Simulation summary

orthorhombic Ta2AsP (Imm2, No. 44)
functional: DFT (r2SCAN)
longest distance from P to its first shell of neighbours: 2.558 Å